Calculated properties

Q: What does DFT-LDA give for NbWMo2 (space group P4/mmm)?
A: The density of electronic states g(E) within roughly 0.2 eV on either side of the Fermi level is 0.473 states/eV per atom and the Fermi-surface average of v_F is 7.571 10⁵ m/s.

Task: estimate the DFT (PBEsol) result for WCdAl2 (space group I4/mmm) (remark: doubtful: it relaxed to a cell whose proportions differ from the given one's by over 8%).
Answer: density of electronic states g(E) within roughly 0.4 eV on either side of the Fermi level 0.202 states/eV per atom and frequency of the highest optical mode at Γ in the computed cell 347.7 cm-1

Q: What does DFT (PBEsol) give for MgCd2HgSe4 (space group #121) (ε_biax = -1.2% in the (001) plane)?
A: The energy relative to the unstrained structure is 1.060 meV per atom and the average in-plane normal stress (+ tensile, − compressive) is -0.514 GPa.

Q: What does HSE06 hybrid DFT give for LiFeI4 (space group #82) (remark: not the ground state)?
A: The atomic volume is 43 A^3/atom.

Q: What does vdW-DF2 give for Ba2HFCl2 (space group P-4m2)?
A: The compression modulus is 39 GPa.

Q: What does SCAN give for TaHfInC (space group P-3m1)?
A: The density of electronic states g(E) within roughly 0.2 eV on either side of the Fermi level is 0.254 states/eV per atom.

Q: What does MACE-MPA-0 (machine-learned potential) give for PtNi2Si4 (space group #166) (6 GPa)?
A: The lowest Γ-point phonon frequency excluding acoustic modes (imaginary reported as negative) is 83.95 cm-1.

Q: What does vdW-DF give for Ca2MgNAs (space group #123)?
A: The E_form is -1.2 eV/atom.